Calculated properties

Compound  Symmetry  Functional  Remark  Energy of mixing from Ca3GeO and Ca3SiO in the Pm-3m structure [meV/atom]
Ca6 Ge1 O2 Si1  Fm3̄m, cubic  MACE-MPA-0+D3(BJ) (machine-learned potential)  doubtful: the cell and its end members may not have kept one structure  -3.863